DFT results

FeLiI$_4$ in P-42c by HSE06 → calculated least direct gap 2.27 eV, calculated band gap with spin-orbit coupling 2.05 eV